Calculations on the reaction HfH2* + F* + SiH4(g) → HfH3* + SiH3F(g) at a top Hf atom (originally bonded to 6 F; already out on the surface, 6.3 Å from its lattice site) on fluorinated m-HfO2(-111), F areal density 18.3 × 10¹⁴ cm⁻² (in a rebuilt form of the surface, 1.31 nm² cell) with RPBE//r2SCAN+rVV10 (remark: not checked against measurements; includes a rearrangement of the surface; the surface has many rebuilt forms, and lower ones may exist; the surface is metastable, as it has a lower form) yield a ΔE of ligand uptake of 0.38 eV.
With ωB97M-V//r2SCAN+rVV10, we obtain for the reaction SnBr2* + F* + SiBr4(g) → SnBr3* + SiFBr3(g) at a top Sn atom (originally bonded to 6 F) on (001) facet of SnF4 (1.65 nm² cell) (remark: not checked against measurements; a state may be metastable) a ΔE of ligand uptake of -0.14 eV.
With HSE06-D3(BJ)//r2SCAN+rVV10, we obtain for the reaction Cd* + F* + Si(CH3)3(OCH3)(g) → Cd(OCH3)* + SiF(CH3)3(g) at a top Cd atom (originally bonded to 7 F) on (111) facet of CdF2 (1.50 nm² cell) (remark: not checked against measurements; a state may be metastable) a ΔE of ligand uptake of -0.26 eV.
Calculations on the reaction Al(OH)2* + F* + H2O(g) → Al(OH)3* + HF(g) at a top Al atom (originally bonded to 3 F and 3 O) on fluorinated alpha-Al2O3(0001), 10.2 F/nm² (in a rebuilt form of the surface, 1.37 nm² cell) with rev-vdW-DF2//r2SCAN+rVV10 (remark: not checked against measurements; a state may be metastable; the surface has many rebuilt forms, and lower ones may exist) yield a ΔE of ligand uptake of -0.02 eV.
Calculations on the reaction La(OiPr)2* + F* + iPrOH(g) → La(OiPr)3* + HF(g) at a top La atom (originally bonded to 9 F) on (0001) facet of LaF3 (1.33 nm² cell) with r2SCAN+rVV10 (remark: not checked against measurements) yield a ΔE of ligand uptake of 0.45 eV.
Calculations on the reaction Al(HCOO)2* + F* + HCOOH(g) → Al(HCOO)3* + HF(g) at a top Al atom (originally bonded to 5 F) on α-AlF3(11-20) surface (1.39 nm² cell) with rev-vdW-DF2//r2SCAN+rVV10 (remark: not checked against measurements; a state may be metastable) yield a ΔE of ligand uptake of -0.05 eV.
Calculations on the reaction Zn* + F* + iPrOH(g) → Zn(OiPr)* + HF(g) at a top Zn atom (originally bonded to 5 F) on (110) facet of ZnF2 (1.65 nm² cell) with ωB97M-V//r2SCAN+rVV10 (remark: not checked against measurements) yield a ΔE of ligand uptake of -0.33 eV.
With r2SCAN+rVV10, we obtain for the reaction Ca* + F* + CH3OH(g) → Ca(OCH3)* + HF(g) at a top Ca atom (originally bonded to 7 F) on (111) facet of CaF2 (1.52 nm² cell) (remark: not checked against measurements) a ΔE of ligand uptake of 0.82 eV.
With rev-vdW-DF2//r2SCAN+rVV10, we obtain for the reaction Mn(NMe2)* + Cl* + HNMe2(g) → Mn(NMe2)2* + HCl(g) at a top Mn atom (originally bonded to 5 Cl) on (10-14) facet of MnCl2 (1.58 nm² cell) (remark: not checked against measurements) a ΔE of ligand uptake of 1.07 eV.
Calculations on the reaction Sc(NMe2)2* + F* + HNMe2(g) → Sc(NMe2)3* + HF(g) at a top Sc atom (originally bonded to 6 F) on ScF3(100) (6-fold coordinated site) (1.62 nm² cell) with RPBE//r2SCAN+rVV10 (remark: not checked against measurements; a state may be metastable) yield a ΔE of ligand uptake of 2.82 eV.
With rev-vdW-DF2//r2SCAN+rVV10, we obtain for the reaction Sn(OiPr)* + iPrOH(g) → Sn(OiPr)2* + H* (on O) at a top Sn atom (originally bonded to 5 O) on bare r-SnO2(110) (r = rutile) (1.29 nm² cell) (remark: not checked against measurements; a state may be metastable; sensitive to the slab's thickness) a ΔE of ligand uptake of -0.28 eV.
With RPBE//r2SCAN+rVV10, we obtain for the reaction Zr* + F* + Zn(C2H5)2(g) → Zr(C2H5)* + ZnF(C2H5)(g) at a top Zr atom (originally bonded to 6 F) on glassy ZrF4 (1.39 nm² cell) (remark: not checked against measurements; one site of one small amorphous model) a ΔE of ligand uptake of 1.10 eV.